Calculated properties

When Ti substituting for Sb (TiSb) (6-fold site) in a sheet of ordered BiSbS1.5Te1.5 (1 in 4) is calculated with revPBE (remark: doubtful), the net spin moment of the cell is 1 μB.

We ran PW91 on Te substituting for Sb in CsHgSb (P63/mmc) (1 in 8) (remark: doubtful: the moment doesn't fit the electron count, so bands are partly filled on this k-mesh) and found that its net spin moment of the cell is 0.555 μB and its largest spin moment on one atom is 0.067 μB.

When a neutral Al vacancy (VAl) (site 1 of 3) in ordered Al1.5Ga0.5O3 (R3) (40-atom cell) is calculated with PBEsol, the net spin moment of the cell is 3 μB and the largest spin moment on one atom is 0.345 μB.

When P substituting for S (PS) in zinc blende calcium sulfide (1 in 16) is calculated with PBE+D3(BJ), the net spin moment of the cell is 1 μB and the largest spin moment on one atom is 0.822 μB.

When a neutral As vacancy (VAs) (next to 4 Al) in ordered Ga0.5Al0.5As0.75Sb0.25 (R3m) (32-atom cell) is calculated with LDA (remark: doubtful), the net spin moment of the cell is 0.000 μB and the largest spin moment on one atom is 0.000 μB.

We ran vdW-DF-C09 on Sb substituting for Zn (SbZn) in Mg2ZnO3 (P-3m1) (1 in 6) (remark: doubtful) and found that its net spin moment of the cell is 0.110 μB and its largest spin moment on one atom is 0.022 μB.

We ran PBEsol on a neutral N vacancy in Cs2LiIrC6N6 (Fm-3m) (32-atom cell) and found that its net spin moment of the cell is 1 μB and its largest spin moment on one atom is 0.471 μB.

We ran PBEsol on a neutral Pb vacancy in Li4PbSe2I2 (P4/mmm) (36-atom cell) (remark: doubtful: the moment doesn't fit the electron count, so bands are partly filled on this k-mesh) and found that its net spin moment of the cell is 0.920 μB and its largest spin moment on one atom is 0.142 μB.